bare Mo(110), surface Mo atom (bonded to 10 Mo, and to Ti of the adsorbate; 0.1 Å below the adsorbate-free surface's top heavy atom) beside intact adsorbed TiF4, coverage 0.89 per nm²
functional: r²SCAN on r²SCAN+rVV10 geometries
ground-state Bader charge of Mo: -0.24 e
Bader charge on core-ionised Mo, counting the hole's positive charge: -0.69 e